{"formula": "α-cristobalite SiO2(101) with 4.9 single silanols per nm²", "case": "band of the Hf-N stretch of N bonded to two C, Hf and Zn (mixed with the skeletal bend at N bonded to two C, Hf and Zn; skeletal bend at Zn bonded to N and three O; one mode per cell) at the reacting site after the step Zn-O-H* + Hf(NMe2)4 → Zn-O-Hf(NMe2)3* + HNMe2 (earlier: ZnMe2 binds at O-H and loses Me as CH4, then H2O replaces the grafted group's Me with OH, releasing CH4), 1.6 nm² cell", "xc": "r²SCAN+rVV10", "remark": "such values missed their lab check in r2SCAN+rVV10; the product may have lower forms", "ω_harm [cm⁻¹]": 495, "harmonic frequency ω of the deuterated analog (D for H) [cm⁻¹]": 439}
{"formula": "hydroxylated m-HfO2(-111) with 2.3 terminal and 2.3 bridging OH groups per nm²", "case": "band of the Mo-O stretch of O bonded to Mo (one mode per cell) at the reacting site after the step O-H* + MoF6 → O-MoF5* + HF, 1.3 nm² cell", "xc": "rev-vdW-DF2", "remark": "such values missed their lab check in r2SCAN+rVV10; other bonds also changed, which the equation doesn't show; the product may have lower forms", "ω_harm [cm⁻¹]": 975}
{"formula": "amorphous InGaZnO4 with 6.9 OH per nm²", "case": "band of the Ti-Cl stretch of Cl bonded to Ti (mixed with the Ti-Cl stretch of Cl bonded to Ga and Ti; Zn-O stretch of OH bonded to two Zn; the lower in wavenumber of 2 such; one mode per cell) at the reacting site after the step O-H* + TiCl4 → O-TiCl3* + HCl, 1.2 nm² cell", "xc": "DFT-PBEsol", "remark": "such values missed their lab check in r2SCAN+rVV10; one small patch, and a learned potential made the glass; the product may have lower forms; less sure, as it couples to atoms that were held", "ω_harm [cm⁻¹]": 375}
{"formula": "bare Mo(110)", "case": "band of the antisymmetric deformation of CH3 bonded to Mo and Si (mixed with the umbrella of CH3 bonded to Mo and Si; the lower in wavenumber of 2 such; one mode per cell) at the reacting site after the step SiHMe3 → SiMe3* + H*, 1.1 nm² cell", "xc": "rev-vdW-DF2", "remark": "such values missed their lab check in r2SCAN+rVV10; the product may have lower forms", "ω_harm [cm⁻¹]": 1265}
{"formula": "Si(110) slab with H atoms on the remaining surface sites", "case": "band of the Si-H stretch of SiH2 bonded to Ge and Si (2 modes per cell) at the reacting site after the step Si2H6(g) → Si2H5* + H* (at two bonded surface atoms (bare Si and bare Ge)), 1.3 nm² cell", "xc": "r²SCAN+rVV10", "remark": "the product may have lower forms", "mean harmonic wavenumber weighted by IR intensity [cm⁻¹]": 2174, "ν_anh (Morse estimate) [cm⁻¹]": 2096, "harmonic frequency ω of the deuterated analog (D for H) [cm⁻¹]": 1563}